Computed values

We ran DFT-r2SCAN on the luzonite Ga0.75Al0.25As(331) surface (remark: may be polar) and found that its surface energy σ is 0.96 J m⁻².
We ran r2SCAN+rVV10 with HSE06 band edges on GaAs(111)A (F-43m) covered by ThSe2(001) (Pnma), lattice match 2 and found that its VBO (ThSe2 − GaAs) is -0.511 eV and its CBO (ThSe2 − GaAs) is -0.766 eV.
When Ca4Sb2O(001) (I4/mmm) covered by PbS(100) (Fm-3m) is calculated with r2SCAN+rVV10 with HSE06 band edges, the VBO (PbS − Ca4Sb2O) is -0.361 eV and the CBO (PbS − Ca4Sb2O) is -1.28 eV.
When BaGeF6(01-12) (R-3m) covered by Ga2O3(10-11) (R-3c) is calculated with r2SCAN+rVV10 with HSE06 band edges, the VBO (Ga2O3 − BaGeF6) is 2.19 eV and the CBO (Ga2O3 − BaGeF6) is -1.73 eV.
We ran r2SCAN+rVV10 with HSE06 band edges on BiVO4(010) (C2/c) covered by AgTaF6(001) (P42/mcm) and found that its VBO (AgTaF6 − BiVO4) is -0.802 eV and its CBO (AgTaF6 − BiVO4) is 1.26 eV.
We ran r2SCAN+rVV10 on TlSe(110) (I4/mcm) on top of CdS(110) (F-43m) and found that its work of separation is 0.524 J m⁻², its d_min (film–substrate) is 2.74 Å and its potential step due to the interface dipole is -0.992 eV.
We ran r2SCAN+rVV10 on InSe(0001) (R3m) on top of Ho2O3(110) (Ia-3) and found that its work of separation is 0.406 J m⁻², its d_min (film–substrate) is 2.94 Å and its potential step due to the interface dipole is 0.261 eV.
We ran r2SCAN+rVV10 on Hf(0001) (P63/mmc) on top of Ho(0001) (P63/mmc) and found that its work of separation is 3.02 J m⁻², its d_min (film–substrate) is 3.04 Å and its V_CPD is 1.28 eV.